{"formula": "CsCNS(100) surface", "sg": "Pnma, orthorhombic", "case": "12.3 Å thin film", "xc": "DFT (PBEsol)", "remark": "doubtful: it includes the strain energy of another functional's geometry", "surface formation energy [J/m2]": 0.1}
{"formula": "Ag2Cr3SeS5Te", "sg": "P3, trigonal", "xc": "DFT (PBEsol)", "average volume per atom [A^3/atom]": 17}
{"formula": "TiWRu2(110) surface", "sg": "P4/mmm, tetragonal", "case": "12.5 Å thin film", "xc": "DFT-LDA", "N(E) within ~0.2 eV of EF [states/eV per atom]": 0.846}
{"formula": "Ta2Pt2S6TeSe", "case": "isolated sheet", "xc": "DFT-LDA", "calculated electronic band gap [eV]": 0.0}
{"formula": "zinc-blende gallium antimonide(110) surface", "case": "13.2 Å thin film", "xc": "rev-vdW-DF2", "remark": "doubtful: it includes the strain energy of another functional's geometry", "surface formation energy [J/m2]": 0.6}
{"formula": "InAlAsBi", "sg": "Pmm2, orthorhombic", "case": "neutral antisite Bi on the Al sublattice, 32-atom supercell, referenced to the pure elements", "xc": "SCAN", "remark": "doubtful: it includes the strain energy of another functional's geometry", "E_f [eV]": 1.4}
{"formula": "TaAsCl", "sg": "R3m, rhombohedral", "case": "isolated sheet, number of layers: 1", "xc": "rev-vdW-DF2", "cleavage energy [J/m2]": 0.4}
{"formula": "orthorhombic tungsten telluride", "case": "isolated sheet, 2L", "xc": "PBE+D3(BJ)", "cleavage energy [J/m2]": 0.6}
{"formula": "SnSiGe2(11-20) surface", "sg": "R3m, rhombohedral", "case": "H-terminated 6.3 Å slab", "xc": "DFT (PBE)", "E_vac − E_VBM [eV]": 4.7}
{"formula": "Pd2SiGe", "sg": "Pmc21, orthorhombic", "case": "Al-on-Si substitution, substituted fraction x = 1/8", "xc": "r2SCAN meta-GGA", "remark": "doubtful: it includes the strain energy of another functional's geometry", "ΔE_sub [eV]": -0.8}
{"formula": "TiSSe", "case": "Te-on-S substitution in a sheet, substituted fraction x = 1/12", "xc": "DFT (PBEsol)", "calculated HOMO-LUMO energy gap ΔEHL [eV]": 0.000}
{"formula": "ZrTaN2", "sg": "P-6m2, hexagonal", "case": "neutral missing Ta atom, 36-atom supercell, referenced to the pure elements", "xc": "DFT (PBEsol)", "E_f [eV]": 3.2}
{"formula": "yttrium tantalate(100) surface", "sg": "P21, monoclinic", "case": "15.5 Å thin film", "xc": "SevenNet-0 (machine-learned potential)", "surface formation energy [J/m2]": 1.0}
{"formula": "Ga2AsBi", "sg": "R3m, rhombohedral", "xc": "MACE-MPA-0 (machine-learned potential)", "average volume per atom [A^3/atom]": 29}
{"formula": "PtSeTe", "sg": "P3m1", "case": "(11-20) surface, 9.8 Å film", "xc": "DFT (PBE)", "N(E) within ~0.2 eV of EF [states/eV per atom]": 0.290}
{"formula": "arsenic(III) sulfide", "case": "isolated sheet", "xc": "r2SCAN meta-GGA", "remark": "doubtful: it includes the strain energy of another functional's geometry", "ΔEf [eV/atom]": -0.2}
{"formula": "B1 zirconium monocarbide(001) surface", "case": "14.0 Å thin film", "xc": "DFT (PBE)", "electron work function [eV]": 4.0, "lab value": "ZrC (Fm-3m): work function = 3.9 eV"}
{"formula": "LiAgF2", "sg": "I-42d, tetragonal", "xc": "DFT-LDA", "remark": "doubtful: it includes the strain energy of another functional's geometry", "ΔEf [eV/atom]": -2.0}
{"formula": "Pt4SeS7", "sg": "P3m1", "case": "sheet, 2 layers", "xc": "PBE+D3(BJ)", "cleavage energy [J/m2]": 0.6}
{"formula": "HfTiSi2", "case": "(010) slab, roughly 10 angstroms thick, using the ordered phase's crystallographic axes, outermost hafnium atoms replaced by zirconium", "xc": "RPBE", "electron work function [eV]": 3.3}
{"formula": "Ni2GeSi", "sg": "P21", "xc": "PET-OMat-S (machine-learned potential)", "shear modulus (VRH average) [GPa]": 32.86, "Hill-averaged Young's modulus [GPa]": 91.61}
{"formula": "ZrTi2N2O", "sg": "I4mm", "case": "(110) surface, 8.7 Å film", "xc": "PBE+U", "electron work function [eV]": 2.2}
{"formula": "TaNbCN", "sg": "Pm, monoclinic", "case": "W-on-Nb substitution (site 3 of 3), substituted fraction x = 1/6", "xc": "DFT (PBEsol)", "ΔE_sub [eV]": 1.9}
{"formula": "Cd8Zn3HgS2Se10", "sg": "P1, triclinic", "case": "As-on-Se substitution (site 4 of 10), substituted fraction x = 1/10", "xc": "MACE-MPA-0 (machine-learned potential)", "ΔE_sub [eV]": 1.3}